Simulation summary

Within RPBE//rev-vdW-DF2, the reaction Zr(MeCp)2(CH3)* → Zr(MeCp)(CH3)* + (MeCp)* on Al-terminated D023-ZrAl3(110) (remark: this method puts whole depositions too far uphill) is found to have a ΔE_rxn (species adsorbed separately) of -0.44 eV.